First-principles data

| Compound | Symmetry | System | Functional | Remark | Result |
|---|---|---|---|---|---|
| SrRbSb | P4/nmm | - | HSE06 | - | cell parameter a 5.677 Å; lattice constant c 8.576 Å |
| Bi2SnGa2 | I4/mmm | - | GGA-PBEsol | - | cell parameter a 3.827 Å; lattice constant c 17.44 Å |
| BiIn5 | R32 | - | r²SCAN | - | theoretical bandgap 0.00 eV |
| Mn3TiLa2B4 | C222 | - | GGA-PBEsol | - | N(E) within ~0.4 eV of EF 0.718 states/eV per atom; DOS spin polarization near EF 1.56 %; largest atomic spin magnetic moment 1.062 μB |
| (001) AlTa2O6 surface | P4_2/mnm | film thickness 8.9 Å | optB88-vdW | - | WF 4.72 eV |
| NbSc6O12 | R-3 | neutral Nb antisite on the Sc site, pure-element reservoirs, 38-atom supercell | WC | doubtful: it includes the strain energy of another functional's geometry | E_f -2.41 eV |
| AlSnS2 | I4/mcm | (100) surface, 11.7 Å film | HSE06 | doubtful: it includes the strain energy of another functional's geometry | surface energy σ 0.10 J m-2 |
| Y3NO3 | R-3m | C substituting for N, 1 in 4 | r²SCAN | - | cell parameter a 6.798 Å; lattice constant c 16.65 Å; mean distance between the dopant and its 4 nearest neighbours 2.371 Å; change in average atomic volume 0.881 % |
| Ga2Ca2Sr | I4/mmm | Ta on the Sr site, 1 in every 5 substituted | r²SCAN | - | N(E) within ~0.4 eV of EF 0.695 states/eV per atom |
| CuAlSeTe | I212121 | Bi substituting for Se, 1 in 8 | vdW-DF3-opt2 | doubtful: it includes the strain energy of another functional's geometry | ΔE_sub 2.16 eV |
| CoRu4 | R-3m | - | GGA-PBEsol | - | average volume per atom 12.9 Å³ per atom |
| (100) Pd8SbSe2 surface | C2/m | film thickness 7.0 Å | GGA-PBEsol | - | surface energy σ 0.72 J m-2 |